Calculated properties

With DFT-PBEsol, we obtain for orthorhombic Zr2BiLiO6 (Pmm2) a calculated band gap of 2.6 eV.
Calculations on NaAgO (I4/mmm) (+2% uniaxial strain along [001]) with DFT (r2SCAN) yield a calculated band gap of 1.6 eV.